First-principles data

Crystal; Space group; Case; Method; Remark; Net spin moment of the cell [μB]; Largest spin moment on one atom [μB]
cubic calcium fluorotitanate (CaTiF6); Fm-3m; O-for-F substitution, 1-in-24 replacement; r²SCAN; -; 1; 0.775
trigonal Hf2TiSnS8 (hafnium titanium tin sulfide); P3m1; neutral vacancy on the S sublattice (site 4 of 8), 36-site supercell; r²SCAN+D3(BJ); -; 1.955; 0.534
CrVO4-type PVO4; Cmcm; Sn-for-P substitution, 1-in-6 replacement; AM05; not the ground state; 11; 1.861
KAg3CdC6N6; P312; neutral H interstitial, 34-atom cell; r²SCAN+rVV10; -; 1; 0.228
rhombohedral Ba4TiRu3O12 (barium titanium ruthenium oxide); R-3m; La-for-Ba substitution (site 2 of 2), 1-in-8 replacement; HSEsol; -; 7; 1.230
laitakarite (Bi4Se3); -; Cr-for-Bi substitution (6-fold site), 1-in-16 replacement; r²SCAN+D3(BJ); doubtful: the moment doesn't fit the electron count, so bands are partly filled on this k-mesh; 3.437; 3.437
trigonal LaAg3Sb2 (lanthanum silver antimonide); P-3m1; neutral La antisite on the Ag site (6-fold site), 36-site supercell; LDA; doubtful; 0.000; 0.000
tetragonal ordered Sc0.5Al0.5N; P4mm; neutral vacancy on the Al sublattice (site 2 of 3), 48-site supercell; BEEF-vdW; doubtful: the moment doesn't fit the electron count, so bands are partly filled on this k-mesh; 1.327; 0.294
NiAs-type MgTe; P63/mmc; Cr substituting for Mg, 1 in 24; DD-r²SCANH; -; 4; 3.859
rhombohedral Ba2LaTaO6 (barium lanthanum tantalum oxide); R-3; Cs-for-Ba substitution, 25% Cs substitution; r²SCAN; -; 1; 0.141
trigonal CsPdO6I; P312; neutral Cs self-interstitial, 27-site supercell; WC; doubtful: a missing or small moment may come from starting with too little spin, or none; 0.000; 0.000
monoclinic gadolinium sesquioxide; -; La-for-Gd substitution (site 2 of 3), 1-in-12 replacement; r²SCAN; -; 77; 6.755
Li7TaO6; R3; Fe substituting for Li (site 1 of 3), 1 in 28; r²SCAN; -; 3; 3.085
gamma-magnesium orthogermanate; -; Cu-for-Ge substitution, 25% Cu substitution; r²SCAN+rVV10; -; 3; 1.106
MgZn6Se5Te2; R3m; Fe substituting for Zn (site 2 of 6), 1 in 18; PBEsol; doubtful: the moment doesn't fit the electron count, so bands are partly filled on this k-mesh; 3.707; 2.942
trigonal CsAgZrF6 (cesium silver zirconium fluoride); P312; neutral F self-interstitial, 27-site supercell; LDA; -; 1; 0.524
tetragonal K2Ca2SbBi; P4mm; Te-for-Bi substitution, 1-in-4 replacement; r²SCAN+D3(BJ)-ATM; doubtful: the moment doesn't fit the electron count, so bands are partly filled on this k-mesh; 0.758; 0.039
monoclinic Ag2HgGeS3Te; Cm; Bi-for-Te substitution, 1-in-4 replacement; r²SCAN+D3(BJ); -; 1; 0.278
RaMoF6; R-3m; S substituting for F, 1 in 18; r²SCAN0; -; 5; 1.266
Ag2PbSnCl6; R3; neutral Ag vacancy (site 1 of 2), 30-atom cell; TASK; -; 1.008; 0.363
Cs2BrClF2; I4mm; neutral Br vacancy, 30-atom cell; PBEsol; -; 1; 0.503
orthorhombic Sc2InAl3N6 (scandium indium aluminum nitride); Pmm2; Hg-for-Al substitution (site 3 of 3), 1-in-12 replacement; PBEsol; doubtful: the moment doesn't fit the electron count, so bands are partly filled on this k-mesh; 0.787; 0.134
monoclinic ordered CdS0.6Se0.4; C2; neutral vacancy on the Cd sublattice (site 3 of 3), 30-site supercell; WC; doubtful: the moment doesn't fit the electron count, so bands are partly filled on this k-mesh; 1.276; 0.293
monoclinic RbK2TlCl4 (rubidium potassium thallium chloride); P2/m; Se-for-Cl substitution (next to 3 K, 1 Rb and 2 Tl), 1-in-16 replacement; r²SCAN; -; 1; 0.535
K2NaGaI4; P2/m; Se substituting for I (next to 2 Ga, 3 K and 1 Na), 25% Se; optB88-vdW; doubtful; 0.199; 0.079
triclinic Mo3VSe4Te4; P1; neutral vacancy on the Te sublattice (site 3 of 4), 24-site supercell; HSE03; -; 1.782; 1.430
triclinic MgBi4O8 (magnesium bismuth oxide); P-1; F-for-O substitution (next to 3 Bi), 6.25% F substitution; LDA; doubtful; 0.466; 0.056
tetragonal CuAsO4; I-4; neutral Cu antisite on the As site, 24-site supercell; SCAN+rVV10; -; 4; 0.738
Ga2Al2PAs3; Cm; neutral Ga vacancy (site 3 of 3), 32-atom cell; r²SCAN; doubtful: the moment doesn't fit the electron count, so bands are partly filled on this k-mesh; 1.556; 0.344
orthorhombic intermetallic RuCo2Ni3Al6; Pmm2; neutral vacancy on the Ni sublattice (next to 8 Al, 5 Ni and 1 Ru), 24-site supercell; PBEsol; doubtful; 0.276; 0.231
monoclinic calcium monoaluminate (CaAl2O4); P21/m; Mn-for-Ca substitution, 1-in-4 replacement; r²SCAN; -; 5; 4.451
Mn2GeS4; I41/amd; Br substituting for S, 1 in 16; HSE06; -; 34.13; 4.233